First-principles data

1. tetragonal Al2 Cu1 Li1 Te4 (I-4, No. 82): PBEsol energy of formation -0.47 eV/atom
2. tetragonal Hf3 Pt4 V1 (I4mm, No. 107): OFR2 energy of formation -0.76 eV/atom